InN3Sc2 [C2/m], (100) facet, 14.4 Å thick layer
functional: PET-MAD-S 1.6 (machine-learned potential)
surface energy per unit area: 2.41 J m⁻²

ordered Zr1.5Ti0.5N [Amm2], (010) facet, 7.7 Å thick layer
functional: r²SCAN
DOS within ~0.2 eV of EF: 0.722 states/eV per atom

elemental silicon [C2/m], (001) facet, hydrogen-terminated film, 7.9 Å thick
functional: GGA-PBEsol
ionization potential: 4.97 eV

zinc metal, film with its surfaces parallel to the (10-10) planes, slab thickness of about 12 Å
functional: GGA-PBEsol
DOS within ~0.2 eV of EF: 0.279 states/eV per atom